{"formula": "alpha-GeSe", "case": "bismuth-on-selenium substitution", "xc": "r2SCAN+rVV10", "nearest-neighbor Bi-Ge distance (charge state +1) [Å]": 2.76, "off-center displacement of Bi (charge state +1) [Å]": 0.38, "nearest-neighbor Bi-Ge distance (charge state -1) [Å]": 2.75, "off-center displacement of Bi (charge state -1) [Å]": 0.20}